{"compound": "TaNbSn2S4Se4", "space_group": "P-1", "method": "r²SCAN+D3(BJ)", "remark": "doubtful: the cell and its end members may not have kept one structure", "energy of mixing from NbSnS2Se2 and TaSnS2Se2 in the C2/m structure [meV/atom]": -1.478}